At the DFT (r2SCAN) level, a substitutional magnesium impurity at the ruthenium site in RuAl in Pm-3m (remark: not checked against measurements) shows a formation energy relative to that of Mg's most stable site (extreme Ru-rich limit, where a native defect costs no energy) of 0.69 eV, a formation energy relative to that of Mg's most stable site (extreme Al-rich limit, where a native defect costs no energy) of 0.00 eV and a formation energy relative to that of Mg's most stable site (chemical potentials midway between their two extremes) of 0.00 eV.

At the DFT-PBEsol level, a substitutional magnesium impurity at the nickel site in Ni2Al3 in P-3m1 (remark: not checked against measurements) shows a formation energy relative to that of Mg's most stable site (extreme Ni-rich limit, where a native defect costs no energy) of 1.41 eV, a formation energy relative to that of Mg's most stable site (extreme Al-rich limit, where a native defect costs no energy) of 0.28 eV and a formation energy relative to that of Mg's most stable site (chemical potentials midway between their two extremes) of 0.74 eV.

According to DFT (r2SCAN), a substitutional magnesium impurity at the nickel site in NiSi in Pnma (remark: not checked against measurements) has a formation energy relative to that of Mg's most stable site (extreme Ni-rich limit, where a native defect costs no energy) of 3.58 eV, a formation energy relative to that of Mg's most stable site (extreme Si-rich limit, where a native defect costs no energy) of 0.00 eV and a formation energy relative to that of Mg's most stable site (chemical potentials midway between their two extremes) of 1.48 eV.

At the DFT (r2SCAN) level, a substitutional magnesium impurity at the copper site in CuAl in C2/m (Cu site, Wyckoff position 4i, nearest neighbor Al at 2.38 Å, β = 125°) (remark: not checked against measurements) shows a formation energy relative to that of Mg's most stable site (extreme Cu-rich limit, where a native defect costs no energy) of 1.56 eV, a formation energy relative to that of Mg's most stable site (extreme Al-rich limit, where a native defect costs no energy) of 0.66 eV and a formation energy relative to that of Mg's most stable site (chemical potentials midway between their two extremes) of 1.11 eV.

At the RPBE level, a substitutional magnesium impurity at the aluminum site in Al3Zr in I4/mmm (4c sublattice of Al, Strukturbericht D0_23) (remark: not checked against measurements) shows a formation energy relative to that of Mg's most stable site (extreme Al-rich limit, where a native defect costs no energy) of 1.10 eV, a formation energy relative to that of Mg's most stable site (extreme Zr-rich limit, where a native defect costs no energy) of 0.17 eV and a formation energy relative to that of Mg's most stable site (chemical potentials midway between their two extremes) of 0.17 eV.